VOF3 (Cm) by r2SCAN+rVV10 -> electron mass (at 5° from [101]) 27 m_e